Computed values

Crystal  Space group  Case  Method  Remark  Computed energy gap [eV]
Li4MnFe3As4O16  Pm  -  PBE+U  not the ground state  1.2
Cu  -  (001) thin film, around 7 angstroms thick, outermost copper swapped out for cobalt  DFT-r2SCAN  -  0.0